DFT results

Within GGA-PBEsol, ordered Sc0.8In0.2N in Immm ((100) in-plane biaxial strain of -0.75%) is found to have a direction-averaged hole mass mh (harmonic mean) of 0.444 mₑ, an energy relative to the unstrained structure of 2.012 meV per atom and a mean in-plane stress σ∥ (positive = tensile) of -3.530 GPa. Within GGA-PBE, Cs2SnPbCl3Br3 in Pm (at 3 GPa) is found to have a direction-averaged hole mass mh (harmonic mean) of 0.173 mₑ. Within DFT-LDA, TiO2(B) in C2/m ((001) in-plane biaxial strain of +1.6%) (remark: doubtful) is found to have a direction-averaged hole mass mh (harmonic mean) of 4.059 mₑ. As measured, unstrained TiO2 (anatase, I41/amd) has a hole mass of 0.8 m_e. monoclinic HfO2 ((001) in-plane biaxial strain of +2%) was studied in GGA-PBEsol (remark: doubtful), where its direction-averaged hole mass mh (harmonic mean) equals 2.293 mₑ. wurtzite AlSb in P6_3mc (under biaxial strain of +2.25% in the (0001) plane, other dimensions fixed) was studied in MS2, where its direction-averaged hole mass mh (harmonic mean) equals 0.231 mₑ, its energy relative to the unstrained structure equals 12.51 meV per atom and its mean in-plane stress σ∥ (positive = tensile) equals 2.910 GPa. In the lab, unstrained AlSb (F-43m) shows a hole mass of 0.4 m_e. AgPO3 in Fd-3m was studied in PW91 (remark: doubtful), where its direction-averaged hole mass mh (harmonic mean) equals 1.642 mₑ. Within GGA-PBEsol, HfZr2SnO8 in Amm2 (+4.5% [001]/[100] shear strain) (remark: doubtful) is found to have a direction-averaged hole mass mh (harmonic mean) of 1.880 mₑ. ordered In0.25Ga0.75Se0.75S0.25 in P3m1 was studied in DFT-LDA, where its direction-averaged hole mass mh (harmonic mean) equals 0.174 mₑ.